We ran vdW-DF2 on ZrTa2VS8 (P2/m) and found that its density of states within about 0.4 eV of the Fermi level is 0.463 states/eV per atom, its spin polarisation near the Fermi level is 33.04 % and its largest spin moment on one atom is 1.504 μB.